Simulation summary

formula, space group, system, functional, polycrystalline shear modulus in the Voigt-Reuss-Hill approximation [GPa], Hill-averaged Young's modulus [GPa], Hill-averaged Poisson ratio, longitudinal wave speed cL in a polycrystal [km/s], shear sound speed (polycrystalline) [km/s]
Ga₂SbP, "Pmc2₁, orthorhombic", fixed Ga₂AsP cell, DFT-r2SCAN, 45.53, 120.3, 0.322, 5.533, 2.838